Relaxed structures from a DFT study of perovskite BaTiO3 with 1 La for Ba and 1 Na for Ba in 8 formula units; lowest arrangement found, stress-free

They can include metastable forms, forms that only their symmetry keeps from distorting, and reference structures, such as a clean host or a free molecule. Many lattices were held, and may come from another functional. Learned potentials proposed many of the starting structures, and made any amorphous part.

A crystal, started in the perovskite structure (Ba6LaNaTi8O24), loosely relaxed in PBEsol with the lattice free:
{"group": "Cm", "cell": {"a": 11.218, "b": 11.188, "c": 7.905, "beta": 90.18}, "sites": [["Ba", "2a", 0.4942, 0.5, 0.4989], ["Ba", "2a", 0.4944, 0.5, 0.9994], ["Ba", "4b", 0.2447, 0.2506, 0.9994], ["Ba", "4b", 0.2454, 0.2506, 0.4985], ["La", "2a", 0.4891, 0, 0.5059], ["Na", "2a", 0.4861, 0, 0.0094], ["O", "2a", 0.2454, 0.5, 0.4921], ["O", "2a", 0.25, 0.5, 0.9922], ["O", "2a", 0.253, 0, 0.9933], ["O", "2a", 0.2602, 0, 0.4928], ["O", "4b", 0.0008, 0.2586, 0.4925], ["O", "4b", 0.123, 0.3785, 0.7365], ["O", "4b", 0.1241, 0.3776, 0.2481], ["O", "4b", 0.128, 0.1246, 0.7441], ["O", "4b", 0.1283, 0.1241, 0.2462], ["O", "4b", 0.3757, 0.3714, 0.7438], ["O", "4b", 0.3764, 0.3714, 0.2455], ["O", "4b", 0.38, 0.1212, 0.7359], ["O", "4b", 0.3801, 0.1213, 0.2502], ["O", "4b", 0.4999, 0.248, 0.9927], ["Ti", "2a", 0.2356, 0.5, 0.2509], ["Ti", "2a", 0.2366, 0.5, 0.7549], ["Ti", "2a", 0.2423, 0, 0.2505], ["Ti", "2a", 0.2429, 0, 0.7563], ["Ti", "4b", 0.49, 0.2458, 0.2512], ["Ti", "4b", 0.4909, 0.2469, 0.756]]}

A crystal, started in the perovskite structure (Ba6LaNaTi8O24), loosely relaxed in PBEsol with the lattice free:
{"group": "R3m", "cell": {"a": 11.182, "c": 13.743}, "sites": [["Ba", "9b", 0.0004, 0.5002, 0.5021], ["Ba", "9b", 0.1669, 0.3338, 0.336], ["La", "3a", 0, 0, 0.0101], ["Na", "3a", 0, 0, 0.515], ["O", "9b", 0.0812, 0.1624, 0.1581], ["O", "9b", 0.0846, 0.1693, 0.6638], ["O", "9b", 0.1631, 0.0815, 0.8318], ["O", "9b", 0.1675, 0.0837, 0.3286], ["O", "18c", 0.0819, 0.4133, 0.1638], ["O", "18c", 0.0904, 0.4224, 0.6631], ["Ti", "3a", 0, 0, 0.2592], ["Ti", "3a", 0, 0, 0.7572], ["Ti", "9b", 0.0023, 0.5011, 0.2567], ["Ti", "9b", 0.1691, 0.3383, 0.0906]]}

A crystal, started in the perovskite structure (Ba6LaNaTi8O24), relaxed in PBEsol with the lattice free:
{"group": "Cm", "cell": {"a": 11.226, "b": 11.196, "c": 7.896, "beta": 90.16}, "sites": [["Ba", "2a", 0.4969, 0.5, 0.5035], ["Ba", "2a", 0.4974, 0, 0.5027], ["Ba", "4b", 0.2475, 0.2503, 0.0022], ["Ba", "4b", 0.2478, 0.2501, 0.5026], ["La", "2a", 0.4913, 0, 0.0067], ["Na", "2a", 0.4834, 0.5, 0.0086], ["O", "2a", 0.2469, 0.5, 0.9973], ["O", "2a", 0.2525, 0, 0.4962], ["O", "2a", 0.2537, 0.5, 0.4951], ["O", "2a", 0.265, 0, 0.9976], ["O", "4b", 0.0021, 0.2501, 0.4954], ["O", "4b", 0.004, 0.2613, 0.9975], ["O", "4b", 0.1266, 0.379, 0.243], ["O", "4b", 0.1278, 0.378, 0.751], ["O", "4b", 0.1293, 0.1249, 0.246], ["O", "4b", 0.13, 0.1249, 0.7509], ["O", "4b", 0.3785, 0.373, 0.2442], ["O", "4b", 0.3788, 0.3726, 0.7523], ["O", "4b", 0.3824, 0.1228, 0.7546], ["O", "4b", 0.3827, 0.1223, 0.2406], ["Ti", "2a", 0.2399, 0, 0.2525], ["Ti", "2a", 0.2404, 0, 0.7579], ["Ti", "2a", 0.2431, 0.5, 0.254], ["Ti", "2a", 0.2431, 0.5, 0.7603], ["Ti", "4b", 0.493, 0.2531, 0.2534], ["Ti", "4b", 0.493, 0.2521, 0.7599]]}

A crystal, started in the perovskite structure (Ba6LaNaTi8O24), relaxed in r2SCAN+rVV10 with the lattice free:
{"group": "Cm", "cell": {"a": 11.269, "b": 11.235, "c": 7.91, "beta": 90.16}, "sites": [["Ba", "2a", 0.497, 0.5, 0.503], ["Ba", "2a", 0.4974, 0, 0.5023], ["Ba", "4b", 0.2476, 0.2501, 0.002], ["Ba", "4b", 0.2479, 0.2499, 0.5023], ["La", "2a", 0.4921, 0, 0.0054], ["Na", "2a", 0.4817, 0.5, 0.0077], ["O", "2a", 0.2481, 0.5, 0.9973], ["O", "2a", 0.2521, 0, 0.4964], ["O", "2a", 0.2536, 0.5, 0.4951], ["O", "2a", 0.2646, 0, 0.9978], ["O", "4b", 0.0023, 0.2498, 0.4954], ["O", "4b", 0.0039, 0.2602, 0.9975], ["O", "4b", 0.1271, 0.3793, 0.2428], ["O", "4b", 0.128, 0.3786, 0.7524], ["O", "4b", 0.1292, 0.1243, 0.2456], ["O", "4b", 0.1298, 0.1244, 0.7517], ["O", "4b", 0.3791, 0.3731, 0.244], ["O", "4b", 0.3793, 0.3728, 0.7531], ["O", "4b", 0.3826, 0.1234, 0.7551], ["O", "4b", 0.3828, 0.123, 0.241], ["Ti", "2a", 0.239, 0, 0.2516], ["Ti", "2a", 0.2395, 0, 0.7579], ["Ti", "2a", 0.243, 0.5, 0.2536], ["Ti", "2a", 0.2431, 0.5, 0.7604], ["Ti", "4b", 0.4926, 0.2534, 0.2528], ["Ti", "4b", 0.4927, 0.2527, 0.76]]}

A crystal, started in the perovskite structure (Ba6LaNaTi8O24), relaxed in LDA with the lattice free:
{"group": "Cm", "cell": {"a": 11.105, "b": 11.09, "c": 7.817, "beta": 90.05}, "sites": [["Ba", "2a", 0.498, 0, 0.5012], ["Ba", "2a", 0.4981, 0.5, 0.5007], ["Ba", "4b", 0.2483, 0.2499, 0.0004], ["Ba", "4b", 0.2486, 0.25, 0.5007], ["La", "2a", 0.4943, 0.5, 0.0026], ["Na", "2a", 0.4835, 0, 0.0056], ["O", "2a", 0.2453, 0, 0.9978], ["O", "2a", 0.2521, 0.5, 0.4972], ["O", "2a", 0.2533, 0, 0.4966], ["O", "2a", 0.2647, 0.5, 0.998], ["O", "4b", 0.0018, 0.2501, 0.4968], ["O", "4b", 0.0033, 0.2387, 0.9979], ["O", "4b", 0.1258, 0.1215, 0.2433], ["O", "4b", 0.1263, 0.122, 0.7517], ["O", "4b", 0.1286, 0.3747, 0.2456], ["O", "4b", 0.129, 0.3746, 0.7508], ["O", "4b", 0.3778, 0.1265, 0.7523], ["O", "4b", 0.3778, 0.1262, 0.2437], ["O", "4b", 0.3813, 0.3775, 0.7542], ["O", "4b", 0.3815, 0.3777, 0.2415], ["Ti", "2a", 0.2422, 0.5, 0.2492], ["Ti", "2a", 0.2424, 0.5, 0.755], ["Ti", "2a", 0.2454, 0, 0.7564], ["Ti", "2a", 0.2454, 0, 0.2507], ["Ti", "4b", 0.4949, 0.2471, 0.2499], ["Ti", "4b", 0.4949, 0.2474, 0.7561]]}
